DFT results

formula, space group, method, mean S–neighbor distance (6 nearest neighbors) [Å]
orthorhombic S2Se3Sn4Sr, Immm, r2SCAN, 2.984